DFT results

Q: What does DLPNO-CCSD(T)/CBS//B3LYP-D4 plus ωB97M-V/SMD solvation with no outer waters give for the aqueous equilibrium [Ru(H2O)6]²⁺ + NH3 ⇌ [Ru(NH3)(H2O)5]²⁺ + H2O (remark: the same calculation in ωB97M-V/SMD missed its lab check; the method's mean absolute error on like measurements is 9.5 log units)?
A: The log10 of the binding constant at 25 °C is 10.3.

Q: What does LC-ωPBE-D3(BJ)/SMD//B3LYP-D4 with no outer waters give for [In(H2O)6]³⁺(aq) + C5H7NO4²⁻(aq) ⇌ [In(C5H7NO4)(H2O)3]⁺(aq) + 3 H2O (ligand, in any protonation state: L-glutamate) (remark: the same calculation in ωB97M-V/SMD missed its lab check; the method's mean absolute error on like measurements is 8.8 log units)?
A: The log10 of the binding constant at 25 °C is 30.8.

Task: estimate the PBE0-D3(BJ)/SMD//B3LYP-D4 with no outer waters result for [In(H2O)6]^3+ + SO4^2- = [In(SO4)(H2O)5]^+ + H2O (aqueous) (ligand, in any protonation state: sulfate) (remark: the same calculation in ωB97M-V/SMD missed its lab check; the method's mean absolute error on like measurements is 8.8 log units).
Answer: log10 of the binding constant at 25 °C 16.7

Task: estimate the DLPNO-CCSD(T)/CBS//B3LYP-D4 plus ωB97M-V/SMD solvation with no outer waters result for the complexation equilibrium [Hg(H2O)6]²⁺ + C3H3N2⁻ ⇌ [Hg(C3H4N2)(OH)(H2O)]⁺ + 4 H2O in water (ligand, in any protonation state: pyrazole) (remark: the same calculation in ωB97M-V/SMD missed its lab check; the method's mean absolute error on like measurements is 9.5 log units).
Answer: log10 of the binding constant at 25 °C 33.3

Task: estimate the PBE0-D3(BJ)/SMD//B3LYP-D4 with 12 explicit outer waters result for the formation of [Au(C2H3O2)(H2O)3]²⁺ from [Au(H2O)4]³⁺ and C2H3O2⁻ in aqueous solution with release of H2O (ligand, in any protonation state: acetate) (remark: the same calculation in ωB97M-V/SMD missed its lab check; the method's mean absolute error on like measurements is 2.2 log units).
Answer: log10 of the binding constant at 25 °C 5.3

Task: estimate the ωB97M-V/SMD//B3LYP-D4 with 12 explicit outer waters result for the aqueous equilibrium [Fe(NH2OH)(H2O)5]³⁺ + NH2OH ⇌ [Fe(NH2OH)2(H2O)4]³⁺ + H2O (ligand, in any protonation state: hydroxylamine) (remark: this method missed its lab check; the method's mean absolute error on like measurements is 1.8 log units).
Answer: log10 of the binding constant at 25 °C 2.0 and standard Gibbs energy of reaction at 25 °C -11.7 kJ/mol

Q: What does r2SCAN-D4/SMD//B3LYP-D4 with 12 explicit outer waters give for the aqueous equilibrium [Al(H2O)6]³⁺ + C6H12NO4⁻ ⇌ [Al(C6H13NO4)(OH)(H2O)4]²⁺ + H2O (ligand, in any protonation state: bicinate) (remark: the same calculation in ωB97M-V/SMD missed its lab check; the method's mean absolute error on like measurements is 1.9 log units)?
A: The log10 of the binding constant at 25 °C is 11.1.

Task: estimate the r2SCAN-D4/SMD//B3LYP-D4 with 12 explicit outer waters result for the aqueous complexation reaction [Cu(C3H4N2)(H2O)5]2+ + C3H4N2 = [Cu(C3H4N2)2(H2O)4]2+ + H2O (ligand, in any protonation state: pyrazole) (remark: the same calculation in ωB97M-V/SMD missed its lab check; the method's mean absolute error on like measurements is 1.9 log units).
Answer: log10 of the binding constant at 25 °C 4.0

Task: estimate the ωB97M-V/C-PCM//B3LYP-D4 with no outer waters result for the aqueous equilibrium [In(H2O)6]³⁺ + C3H10N2 ⇌ [In(C3H11N2)(OH)(H2O)4]³⁺ + H2O (ligand, in any protonation state: 1,3-diaminopropane) (remark: the same calculation in ωB97M-V/SMD missed its lab check).
Answer: log10 of the binding constant at 25 °C 21.1

Q: What does ωB97M-V/SMD//B3LYP-D4 with 12 explicit outer waters give for the aqueous-phase reaction [Sn(NH3)(H2O)5]²⁺ + NH3 → [Sn(NH3)2(H2O)2]²⁺ + 3 H2O (remark: this method missed its lab check; the method's mean absolute error on like measurements is 1.8 log units)?
A: The log10 of the binding constant at 25 °C is 6.3 and the standard Gibbs energy of reaction at 25 °C is -36.1 kJ/mol.

Q: What does ωB97M-V/SMD//B3LYP-D4 with 12 explicit outer waters plus a DLPNO-CCSD(T) correction found without them give for the aqueous equilibrium [Pd(H2O)4]²⁺ + SO4²⁻ ⇌ [Pd(SO4)(H2O)3] + H2O (ligand, in any protonation state: sulfate) (remark: the same calculation in ωB97M-V/SMD missed its lab check; the method's mean absolute error on like measurements is 2.3 log units; a structure keeps a stray imaginary mode)?
A: The log10 of the binding constant at 25 °C is 9.8.

Q: What does ωB97M-V/C-PCM//B3LYP-D4 with no outer waters give for the aqueous equilibrium [Cd(H2O)7]²⁺ + C2H4O7P2⁴⁻ ⇌ [Cd(C2H4O7P2)(H2O)4]²⁻ + 3 H2O (ligand, in any protonation state: 1-hydroxyethane-1,1-diphosphonate) (remark: the same calculation in ωB97M-V/SMD missed its lab check)?
A: The log10 of the binding constant at 25 °C is 42.2.

Q: What does ωB97M-V/SMD//B3LYP-D4 with 12 explicit outer waters give for the aqueous equilibrium [Mn(NH3)4(H2O)2]²⁺ + NH3 ⇌ [Mn(NH3)5(H2O)]²⁺ + H2O (remark: this method missed its lab check; the method's mean absolute error on like measurements is 1.8 log units)?
A: The log10 of the binding constant at 25 °C is 0.4 and the standard Gibbs energy of reaction at 25 °C is -2.4 kJ/mol.

Q: What does PBE0-D3(BJ)/SMD//B3LYP-D4 with 12 explicit outer waters give for [FeCl2(H2O)4]⁺(aq) + Cl⁻(aq) ⇌ [FeCl3(H2O)3](aq) + H2O (remark: the same calculation in ωB97M-V/SMD missed its lab check; the method's mean absolute error on like measurements is 2.2 log units)?
A: The log10 of the binding constant at 25 °C is 2.1.

Task: estimate the DLPNO-CCSD(T)/CBS//B3LYP-D4 plus ωB97M-V/SMD solvation with no outer waters result for the aqueous equilibrium [AuBr(H2O)3]²⁺ + Br⁻ ⇌ [AuBr2(H2O)2]⁺ + H2O (remark: the same calculation in ωB97M-V/SMD missed its lab check; the method's mean absolute error on like measurements is 9.5 log units).
Answer: log10 of the binding constant at 25 °C 28.6

Q: What does PBE0-D3(BJ)/SMD//B3LYP-D4 with 12 explicit outer waters give for the ligand exchange [Cu(H2O)6]²⁺ + C5H7NO4²⁻ ⇄ [Cu(C5H7NO4)(H2O)3]⁰ + 3 H2O in aqueous medium (ligand, in any protonation state: L-glutamate) (remark: the same calculation in ωB97M-V/SMD missed its lab check; the method's mean absolute error on like measurements is 2.2 log units)?
A: The log10 of the binding constant at 25 °C is 12.2.

Task: estimate the r2SCAN-D4/SMD//B3LYP-D4 with 12 explicit outer waters result for the reaction [In(H2O)6]³⁺ + C7H6N2 ⇌ [In(C7H6N2)(H2O)5]³⁺ + H2O in aqueous solution (ligand, in any protonation state: benzimidazole) (remark: the same calculation in ωB97M-V/SMD missed its lab check; the method's mean absolute error on like measurements is 1.9 log units).
Answer: log10 of the binding constant at 25 °C 3.1

Task: estimate the r2SCAN-D4/SMD//B3LYP-D4 with 12 explicit outer waters result for the reaction [Au(H2O)2]⁺ + C3H4N2 ⇌ [Au(C3H4N2)(H2O)]⁺ + H2O in aqueous solution (ligand, in any protonation state: imidazole) (remark: the same calculation in ωB97M-V/SMD missed its lab check; the method's mean absolute error on like measurements is 1.9 log units).
Answer: log10 of the binding constant at 25 °C 8.7

Q: What does ωB97M-V/SMD//B3LYP-D4 with 12 explicit outer waters give for the aqueous-phase reaction [Mn(H2O)6]²⁺ + C2H8N2 → [Mn(C2H8N2)(H2O)4]²⁺ + 2 H2O (ligand, in any protonation state: ethylenediamine) (remark: this method missed its lab check; the method's mean absolute error on like measurements is 1.8 log units; a structure keeps a stray imaginary mode)?
A: The log10 of the binding constant at 25 °C is 6.8 and the standard Gibbs energy of reaction at 25 °C is -39.0 kJ/mol.

Q: What does ωB97M-V/SMD//B3LYP-D4 with no outer waters give for the aqueous equilibrium [Cu(C3H4N2)(H2O)4]²⁺ + C3H4N2 ⇌ [Cu(C3H4N2)2(H2O)4]²⁺ (ligand, in any protonation state: imidazole) (remark: this method missed its lab check; the method's mean absolute error on like measurements is 8.1 log units)?
A: The log10 of the binding constant at 25 °C is 5.6 and the standard Gibbs energy of reaction at 25 °C is -32.0 kJ/mol.

Task: estimate the ωB97M-V/C-PCM//B3LYP-D4 with no outer waters result for the reaction [Co(NH3)3(H2O)3]³⁺ + NH3 ⇌ [Co(NH3)4(H2O)2]³⁺ + H2O in aqueous solution (remark: the same calculation in ωB97M-V/SMD missed its lab check; a species may have a lower form).
Answer: log10 of the binding constant at 25 °C 10.0

Q: What does DLPNO-CCSD(T)/CBS//B3LYP-D4 plus ωB97M-V/SMD solvation with no outer waters give for the formation of [Ga(H2PO2)(H2O)5]²⁺ from [Ga(H2O)6]³⁺ and H2PO2⁻ in aqueous solution with release of H2O (ligand, in any protonation state: hypophosphite) (remark: the same calculation in ωB97M-V/SMD missed its lab check; the method's mean absolute error on like measurements is 9.5 log units)?
A: The log10 of the binding constant at 25 °C is 13.8.

Task: estimate the LC-ωPBE-D3(BJ)/SMD//B3LYP-D4 with no outer waters result for the aqueous equilibrium [Fe(H2O)6]²⁺ + C2H7NO ⇌ [Fe(C2H7NO)(H2O)4]²⁺ + 2 H2O (ligand, in any protonation state: ethanolamine) (remark: the same calculation in ωB97M-V/SMD missed its lab check; the method's mean absolute error on like measurements is 8.8 log units).
Answer: log10 of the binding constant at 25 °C 7.2

Task: estimate the PBE0-D3(BJ)/SMD//B3LYP-D4 with no outer waters result for [Fe(H2O)6]³⁺(aq) + C4H4O6²⁻(aq) ⇌ [Fe(C4H4O6)(H2O)4]⁺(aq) + 2 H2O (ligand, in any protonation state: L-tartrate) (remark: the same calculation in ωB97M-V/SMD missed its lab check; the method's mean absolute error on like measurements is 8.8 log units).
Answer: log10 of the binding constant at 25 °C 24.6